crystal & case & theory & remark & result \\
\hline
gaseous Sn(iPr) & name: isopropyltin & binary-encounter-Bethe (BEB) theory on Hartree-Fock orbitals with an ωB97M-V threshold & this method missed its lab check & maximum total electron-impact ionization cross section 13.2 Å² \\
bare β-Ga2O3(010) & ordered monolayer of the phosphonic acid C4H11O3P (R-PO(OH)2 → RPO3H* + H*, R = butyl, H* on a surface anion), 2.91 molecules per nm², 2 per cell & BEEF-vdW on rev-vdW-DF2 geometries & not checked against measurements; the uncoated surface has a lower, rebuilt form; protons moved, so the layer isn't quite the equation's product; includes a rearrangement of the surface & energy of reaction per attached molecule starting from the unfunctionalised substrate and the gas (negative if downhill) -3.38 eV \\
ionizing electron–TiCl4(PH3) collision producing TiCl4 + PH3⁺ + 2e in the gas phase & - & CCSD(T)//ωB97X-D3(BJ) & not checked against measurements; some of this molecule's thresholds have a large triples correction & Eth (thermochemical, 0 K) 9.96 eV \\
V_O in a-SnO2 & mean over sites & DD-PBE0 & a learned potential made the glass; leaves out levels buried in the valence band, so may be too shallow; some of its traps are shallow in r2SCAN, and may ionise in a larger cell & EKS − E_CBM for the filled defect level, q = 0 -1.63 eV \\